First-principles data

Task: estimate the r2SCAN+rVV10 result for Sc$_4$GaN$_5$ [No. 71].
Answer: electron effective mass m* 0.32 mₑ

Q: What does LDA give for SnGeS2 [Pmn21]?
A: The electron effective mass m* is 0.20 mₑ.

Task: estimate the PBEsol result for ScAlO$_3$ [No. 161] (remark: doubtful).
Answer: electron effective mass m* 2.79 mₑ

Task: estimate the TPSS result for PbAl$_2$ZrO$_6$ [No. 155].
Answer: electron effective mass m* 1.32 mₑ

Q: What does PBEsol give for Mg$_2$TiSiO$_6$ [No. 146]?
A: The electron effective mass m* is 1.98 mₑ.

Task: estimate the LAK result for Li$_8$MnO$_6$ [No. 148] (at 2.5 GPa).
Answer: electron effective mass m* 3.04 mₑ

Q: What does PBEsol give for SnSiO$_4$ [No. 9]?
A: The electron effective mass m* is 0.54 mₑ.

Task: estimate the r2SCAN result for BaCaHf$_2$O$_6$ [No. 123] (on the lattice of BaSrHf2O6).
Answer: electron effective mass m* 0.50 mₑ

Task: estimate the LDA result for CaBe$_3$O$_8$ [No. 148].
Answer: electron effective mass m* 1.15 mₑ

Q: What does TPSS give for Na2TaNbO6 [R3]?
A: The electron effective mass m* is 0.62 mₑ.

Q: What does GFN1-xTB (tight binding) give for HfGeSi$_4$N$_8$ [No. 82] (+1.5% uniaxial strain along [001], other dimensions held)?
A: The electron effective mass m* is 1.00 mₑ.

Task: estimate the vdW-DF result for Sc$_5$GaN$_6$ [No. 12].
Answer: electron effective mass m* 0.26 mₑ

Task: estimate the PBEsol result for InSc2N3 [P3m1] (on the lattice of InGa2N3).
Answer: electron effective mass m* 0.33 mₑ

Task: estimate the PBE result for α-LiAlO$_2$ [No. 166].
Answer: electron effective mass m* 0.50 mₑ

Q: What does PBEsol give for Ga$_2$Al$_3$NAs$_4$ [No. 119]?
A: The electron effective mass m* is 0.06 mₑ.

Q: What does vdW-DF-cx give for CsAu3O2 [P-3m1] (-2.25% biaxial strain in the (10-10) plane, other dimensions held) (remark: doubtful: it relaxed to a cell whose proportions differ from the given one's by over 8%)?
A: The electron effective mass m* is 0.58 mₑ.